Simulation summary

With r2SCAN+U, we obtain for spinel MnRh2O4 an electrons per atom (filled shells, Mn 3d) of 5.2, a band centre from the valence band top (filled shells, Mn 3d) of -3.21 eV, an electrons per atom (filled shells, Rh 4d) of 7.3, a band centre from the valence band top (filled shells, Rh 4d) of -2.25 eV, an electrons per atom (filled shells, O 2p) of 5.0 and a band centre from the valence band top (filled shells, O 2p) of -4.82 eV.

With DFT (r2SCAN), we obtain for AgPd(SO4)2 (space group C2/m) an electrons per atom (filled shells, Ag 4d) of 9.8, a band centre from the valence band top (filled shells, Ag 4d) of -1.20 eV, an electrons per atom (filled shells, Pd 4d) of 8.2, a band centre from the valence band top (filled shells, Pd 4d) of -3.02 eV, an electrons per atom (filled shells, S 3p) of 1.2 and a band centre from the valence band top (filled shells, S 3p) of -7.24 eV.

With DFT (r2SCAN), we obtain for Sc3HgO (space group Pm-3m) an electrons per atom (filled shells, Sc 3d) of 1.9, a band centre from the Fermi level (filled shells, Sc 3d) of -2.14 eV, an electrons per atom (filled shells, Hg 5d) of 9.8, a band centre from the Fermi level (filled shells, Hg 5d) of -7.81 eV, an electrons per atom (filled shells, O 2p) of 4.9 and a band centre from the Fermi level (filled shells, O 2p) of -7.13 eV.

With r2SCAN+rVV10, we obtain for SrC18 (space group P-62m) an electrons per atom (filled shells, C 2p) of 2.9 and a band centre from the Fermi level (filled shells, C 2p) of -7.75 eV.

With r2SCAN+rVV10, we obtain for Na2SrCeCl8 (space group P2/m) an electrons per atom (filled shells, Ce 5d) of 2.0, an electrons per atom (filled shells, Ce 4f) of 1.0, a band centre from the valence band top (filled shells, Ce 4f) of -1.72 eV, an electrons per atom (filled shells, Cl 3p) of 5.5 and a band centre from the valence band top (filled shells, Cl 3p) of -1.70 eV.

With DFT (r2SCAN), we obtain for LaRh2B2N (space group I4/mmm) an electrons per atom (filled shells, La 5d) of 1.7, a band centre from the Fermi level (filled shells, La 5d) of -3.50 eV, an electrons per atom (filled shells, La 4f) of 0.2, a band centre from the Fermi level (filled shells, La 4f) of -2.65 eV, an electrons per atom (filled shells, Rh 4d) of 8.2 and a band centre from the Fermi level (filled shells, Rh 4d) of -3.05 eV.

Calculations on LaPdAl (space group P-62m) with DFT (r2SCAN) yield an electrons per atom (filled shells, Al 3p) of 2.1 and a band centre from the Fermi level (filled shells, Al 3p) of -2.30 eV.

With DFT (r2SCAN), we obtain for Ti4Fe3Co (space group Pmmm) an electrons per atom (filled shells, Ti 3d) of 2.9, a band centre from the Fermi level (filled shells, Ti 3d) of -2.19 eV, an electrons per atom (filled shells, Fe 3d) of 7.0, a band centre from the Fermi level (filled shells, Fe 3d) of -1.88 eV, an electrons per atom (filled shells, Co 3d) of 7.8 and a band centre from the Fermi level (filled shells, Co 3d) of -2.48 eV.

Calculations on Pd4Si (space group P4/nbm) with DFT (r2SCAN) yield an electrons per atom (filled shells, Pd 4d) of 9.3, a band centre from the Fermi level (filled shells, Pd 4d) of -2.96 eV, an electrons per atom (filled shells, Si 3p) of 2.5 and a band centre from the Fermi level (filled shells, Si 3p) of -4.75 eV.

With r2SCAN+U, we obtain for Tl2NpTe2O8 (space group P-1) an electrons per atom (filled shells, Np 5f) of 3.6, a band centre from the valence band top (filled shells, Np 5f) of -1.85 eV, an electrons per atom (filled shells, Te 5s) of 1.3, a band centre from the valence band top (filled shells, Te 5s) of -8.25 eV, an electrons per atom (filled shells, Te 5p) of 1.9 and a band centre from the valence band top (filled shells, Te 5p) of -4.05 eV.

With DFT (r2SCAN), we obtain for Zr5Sn4 (space group P63/mcm) an electrons per atom (filled shells, Zr 4d) of 3.2, a band centre from the Fermi level (filled shells, Zr 4d) of -1.68 eV, an electrons per atom (filled shells, Sn 5s) of 1.3, a band centre from the Fermi level (filled shells, Sn 5s) of -7.74 eV, an electrons per atom (filled shells, Sn 5p) of 2.9 and a band centre from the Fermi level (filled shells, Sn 5p) of -2.66 eV.

With r2SCAN+rVV10, we obtain for C6H14F4HfN2O2 (space group C2/c) an electrons per atom (filled shells, N 2p) of 2.8, a band centre from the valence band top (filled shells, N 2p) of -3.87 eV, an electrons per atom (filled shells, H 1s) of 0.6, a band centre from the valence band top (filled shells, H 1s) of -4.42 eV, an electrons per atom (filled shells, Hf 5d) of 1.5 and a band centre from the valence band top (filled shells, Hf 5d) of -3.77 eV.

With r2SCAN+rVV10, we obtain for AgAuGa2Te4 (space group I-4) an electrons per atom (filled shells, Ag 4d) of 9.9, a band centre from the valence band top (filled shells, Ag 4d) of -4.25 eV, an electrons per atom (filled shells, Au 5d) of 9.8, a band centre from the valence band top (filled shells, Au 5d) of -3.91 eV, an electrons per atom (filled shells, Ga 4s) of 1.2 and a band centre from the valence band top (filled shells, Ga 4s) of -7.48 eV.

With r2SCAN+rVV10, we obtain for NaCa3Sb2H (space group Immm) an electrons per atom (filled shells, Sb 5s) of 1.8, a band centre from the valence band top (filled shells, Sb 5s) of -8.24 eV, an electrons per atom (filled shells, Sb 5p) of 5.0, a band centre from the valence band top (filled shells, Sb 5p) of -1.32 eV, an electrons per atom (filled shells, H 1s) of 1.6 and a band centre from the valence band top (filled shells, H 1s) of -3.96 eV.

With DFT (r2SCAN), we obtain for Sr2GaSn3 (space group Pmm2) an electrons per atom (filled shells, Ga 4s) of 1.3, a band centre from the Fermi level (filled shells, Ga 4s) of -6.66 eV, an electrons per atom (filled shells, Ga 4p) of 2.5, a band centre from the Fermi level (filled shells, Ga 4p) of -2.78 eV, an electrons per atom (filled shells, Sn 5s) of 1.5 and a band centre from the Fermi level (filled shells, Sn 5s) of -7.42 eV.

Calculations on FeRhS4 (space group P21/c) with DFT (r2SCAN) yield an electrons per atom (filled shells, Fe 3d) of 6.9, a band centre from the Fermi level (filled shells, Fe 3d) of -2.44 eV, an electrons per atom (filled shells, Rh 4d) of 7.9, a band centre from the Fermi level (filled shells, Rh 4d) of -3.99 eV, an electrons per atom (filled shells, S 3p) of 4.2 and a band centre from the Fermi level (filled shells, S 3p) of -5.86 eV.

With r2SCAN+rVV10, we obtain for Tl6I5F (space group C2/m) an electrons per atom (filled shells, F 2p) of 5.6 and a band centre from the valence band top (filled shells, F 2p) of -3.32 eV.

Calculations on RbZn4As3 (space group P4/mmm) with DFT (r2SCAN) yield an electrons per atom (filled shells, As 4p) of 4.7 and a band centre from the valence band top (filled shells, As 4p) of -2.82 eV.

With DFT (r2SCAN), we obtain for Bi3PtO7 (space group C222_1) an electrons per atom (filled shells, Bi 6s) of 1.8, a band centre from the Fermi level (filled shells, Bi 6s) of -8.98 eV, an electrons per atom (filled shells, Bi 6p) of 1.3, a band centre from the Fermi level (filled shells, Bi 6p) of -4.56 eV, an electrons per atom (filled shells, Pt 5d) of 7.5 and a band centre from the Fermi level (filled shells, Pt 5d) of -4.44 eV.

With DFT (r2SCAN), we obtain for Ca2SiO4 (calcium orthosilicate) (space group P2_1/m) an electrons per atom (filled shells, Si 3p) of 0.9, a band centre from the valence band top (filled shells, Si 3p) of -3.75 eV, an electrons per atom (filled shells, O 2p) of 5.3 and a band centre from the valence band top (filled shells, O 2p) of -2.22 eV.

Calculations on La12Ni6Zn (space group Im-3) with DFT (r2SCAN) yield an electrons per atom (filled shells, La 5d) of 2.3, a band centre from the Fermi level (filled shells, La 5d) of -1.56 eV, an electrons per atom (filled shells, La 4f) of 0.2, a band centre from the Fermi level (filled shells, La 4f) of -1.42 eV, an electrons per atom (filled shells, Ni 3d) of 8.8 and a band centre from the Fermi level (filled shells, Ni 3d) of -2.14 eV.

With DFT (r2SCAN), we obtain for SiP2O7 (space group P63/m) an electrons per atom (filled shells, Si 3p) of 1.0, a band centre from the valence band top (filled shells, Si 3p) of -6.96 eV, an electrons per atom (filled shells, P 3p) of 1.1, a band centre from the valence band top (filled shells, P 3p) of -5.99 eV, an electrons per atom (filled shells, O 2p) of 5.1 and a band centre from the valence band top (filled shells, O 2p) of -3.17 eV.

With r2SCAN+rVV10, we obtain for FrTl2IF2 (space group P2_1/m) an electrons per atom (filled shells, Tl 6s) of 1.8, a band centre from the valence band top (filled shells, Tl 6s) of -3.19 eV, an electrons per atom (filled shells, Tl 6p) of 0.7, a band centre from the valence band top (filled shells, Tl 6p) of -2.72 eV, an electrons per atom (filled shells, I 5p) of 5.4 and a band centre from the valence band top (filled shells, I 5p) of -0.86 eV.

With r2SCAN+rVV10, we obtain for Tl2MnSiSe4 (space group I-42m) an electrons per atom (filled shells, Tl 6s) of 1.8, a band centre from the valence band top (filled shells, Tl 6s) of -4.48 eV, an electrons per atom (filled shells, Tl 6p) of 1.1, an electrons per atom (filled shells, Mn 3d) of 5.3, a band centre from the valence band top (filled shells, Mn 3d) of -2.67 eV and an electrons per atom (filled shells, Si 3p) of 2.3.